{"formula": "potassium sodium indium phosphide (K2NaInP2)", "sg": "Ibam", "xc": "r2SCAN+rVV10", "max. Brillouin FOM (n⁷p²/ρv) [10⁻⁹ m² s/kg]": 83.3, "pressure coefficient of the mean refractive index [10⁻³ per GPa]": -7.71, "max. stress optical coefficient (SOC) [per TPa]": 26.15, "maximum acousto-optic figure of merit M2 for longitudinal waves [10⁻¹⁵ s³/kg]": 20.15}
{"formula": "CsHgTeF", "sg": "Cmc21", "xc": "r2SCAN+rVV10", "density [g/cc]": 6.22, "energy relative to competing phases [meV atom⁻¹]": 86, "E_coh [eV per atom]": 2.66}
{"formula": "CuHgSeBr", "sg": "Pmma", "xc": "r2SCAN+D4", "density [g/cc]": 6.85, "energy relative to competing phases [meV atom⁻¹]": 22, "expt.": "CuHgSeBr (orthorhombic): density 6.9 g/cm³ (X-ray density from lattice parameters, X-ray diffraction)"}
{"formula": "Na3BP2", "sg": "R-3c", "xc": "r2SCAN+rVV10", "net magnetization [Bohr magnetons per atom]": 0.00}